{"formula": "InScB₂Sb₄", "sg": "I4̄2m", "xc": "MACE-MPA-0 (machine-learned potential)", "remark": "doubtful: it relaxed to a cell whose proportions differ from the given one's by over 8%", "minimum optical phonon frequency ω_min at the Γ point (imaginary modes negative) [1/cm]": 51.44}